1. Br3CsZn (space group C2/m): r2SCAN+rVV10 average volume per atom 34.3 Å³/atom
2. GaInLa2Te5 (space group Cmc21): r2SCAN+rVV10 N(E_F) with SOC 0.13 per eV per atom
3. Al22GdO34 (space group P-1): r2SCAN principal EFG component V_zz at the Gd site -25.1 ×10²¹ V/m², EFG asymmetry parameter η at the Gd site 0.23, unsigned quadrupole coupling constant (QCC) of Gd 771 MHz, highest-frequency Gd NQR line 389 MHz
4. InRh2Si (space group Pmmn): r2SCAN average Bader charge of Rh -0.90 e, average Bader charge of In 0.61 e, average Bader charge of Si 1.20 e
5. Al7AuSr2 (space group P4mm): r2SCAN Au 5d orbital occupancy per atom 9.6, occupied Au 5d band center relative to the Fermi level -5.44 eV, Al 3p orbital occupancy per atom 2.4, occupied Al 3p band center relative to the Fermi level -2.98 eV
6. Ti4RuCu (space group P4/mmm): r2SCAN interband part of Im ε(ω) at a photon energy of 0.5 eV 56, interband part of Im ε(ω) at a photon energy of 0.75 eV 42, interband part of Im ε(ω) at a photon energy of 1 eV 31, interband part of Im ε(ω) at a photon energy of 1.25 eV 30, interband part of Im ε(ω) at a photon energy of 1.5 eV 30, interband part of Im ε(ω) at a photon energy of 2 eV 29
7. ordered YMg0.5Zn3.5 (space group P-4m2): r2SCAN average volume per atom 18.4 Å³/atom
8. Cu3MnS2Se2 (space group Cmm2): r2SCAN electron effective mass m_e* along the c direction 2.0 m₀, m_e* along b 3.2 m₀, electron effective mass along a 3.4 m₀